Calculated properties

gaseous Sb(NMe2) (name: (dimethylamido)antimony) was studied in ωB97X-D3(BJ) (remark: a ground state's spin is unsure), where its Sb-N distance equals 2.004 Å.